Within r2SCAN+rVV10, a 180° domain wall on the (010) plane of Pca2_1 HfO2 (locally Pbca wall with reversed tetragonal pattern and polar layers in register, biaxial strain -1% across the polar axis) is found to have a mean Hf bond length inside a domain of 2.134 Å, a ⟨d(Hf)⟩ at the DW of 2.132 Å and an average bond distance around Hf in the transition state of domain-wall migration of 2.170 Å.